Computed values

Compound & Space group & Theory & Result \\
\hline
Hf2N2S & Immm, orthorhombic & DFT (r2SCAN) & electronic part of the relative permittivity (εel) 7.09; lowest Γ-point optical vibrational wavenumber 103 cm-1; highest zone-centre phonon wavenumber with the longitudinal-optical (LO) correction 725 cm-1; average frequency of the IR-active modes 211 cm-1 \\
InVO4 (indium vanadate) & I4_1/amd, tetragonal & DFT (PBEsol) & electronic part of the relative permittivity (εel) 4.88; lowest Γ-point optical vibrational wavenumber 31 cm-1; highest zone-centre phonon wavenumber with the longitudinal-optical (LO) correction 933 cm-1; width of the negative-permittivity region between 770 and 1250 cm⁻¹ 145 cm-1 \\
KTbCr2O8 & P2_12_12_1, orthorhombic & DFT (r2SCAN) & electronic part of the relative permittivity (εel) 3.46; lowest Γ-point optical vibrational wavenumber 38 cm-1; highest zone-centre phonon wavenumber with the longitudinal-optical (LO) correction 1036 cm-1; average frequency of the IR-active modes 97 cm-1 \\
LiBO2 (lithium metaborate) & P2_1/c, monoclinic & DFT (r2SCAN) & electronic part of the relative permittivity (εel) 2.50; min. optical phonon freq. 101 cm-1; highest zone-centre phonon wavenumber with the longitudinal-optical (LO) correction 1602 cm-1; Pekar factor 1/ε∞ − 1/ε_0 0.204 \\